With r2SCAN, we obtain for a neutral Al-on-Fe antisite (site 2 of 2) in Fe6AlGe (P-6m2) (24-atom cell) a near-Fermi-level density of states (DOS, window half-width ≈ 0.4 eV) of 0.557 states/eV per atom, a spin polarization around the Fermi energy of -36.27 %, a total spin magnetic moment of the cell of 42.3 Bohr magnetons and a largest on-site spin moment of 2.669 Bohr magnetons.

With HSE06, we obtain for CsRb3RhO4 (#8) a volumetric mass density of 4.539 g/cc, an average distance from each atom to its closest neighbor of 2.332 Å, a unit-cell edge length a of 9.789 Å, a lattice parameter b of 6.569 Å, a c lattice constant of 6.624 Å and a β (conventional cell) of 107.2 deg.

Calculations on the (100) PdGaAl surface (#107) (5.0 Å film) with r2SCAN yield an average distance from each atom to its closest neighbor of 2.620 Å, a z_max − z_min of the slab's atomic positions of 3.508 Å and a closest atom–atom distance of 2.584 Å.

Calculations on Cd4HgS4Se (R3m) with HSE06 yield a calculated E_gap of 1.34 eV.

Calculations on the (110) MnAuCuAl surface (#216) (6.5 Å film) with LDA (remark: doubtful) yield a spin polarization around the Fermi energy of -29.54 %.

With r2SCAN, we obtain for the neutral C interstitial (C_i) in TiCu2Ge (#123) (32-atom cell, from the pure elements) a formation energy E_f of 0.21 eV.

With LDA, we obtain for the (110) Cs5F4Cl surface (#12) (8.1 Å film) a conduction band minimum below the vacuum level of 1.22 eV.

With PBEsol, we obtain for a neutral La vacancy in LaLuO3 (R-3) (30-atom cell) (remark: doubtful: the moment doesn't fit the electron count, so bands are partly filled on this k-mesh) a total spin magnetic moment of the cell of 2.7 Bohr magnetons and a largest on-site spin moment of 0.319 Bohr magnetons.